Pt2GeSi [Pmn2_1] | DFT (PBEsol) (remark: doubtful: it includes the strain energy of another functional's geometry) | ΔHf: -0.60 eV atom⁻¹
TiHfN2Cl2 [P2_1/m] | PBE+D3(BJ) | ΔHf: -1.78 eV atom⁻¹
Al4Sc2LuLaO12 [C2/m] | optB88-vdW (remark: doubtful: it includes the strain energy of another functional's geometry) | ΔHf: -3.53 eV atom⁻¹
In2ScN3 [Immm] | PET-OMat-S (machine-learned potential) | ΔHf: -0.44 eV atom⁻¹
herzenbergite (SnS), two-dimensional crystal, 1 layer | PET-MAD-S 1.6 (machine-learned potential) (remark: doubtful: it includes the strain energy of another functional's geometry) | ΔHf: -0.42 eV atom⁻¹
NiSePS2 [C2] | MACE-MPA-0 (machine-learned potential) (remark: doubtful: it includes the strain energy of another functional's geometry) | ΔHf: -0.16 eV atom⁻¹
LuTaS2Se2 [Pm], sheet, 1 layer | PBE+D3(BJ) | ΔHf: -1.16 eV atom⁻¹
Ga3InO6 [R3] | PW91 | ΔHf: -1.80 eV atom⁻¹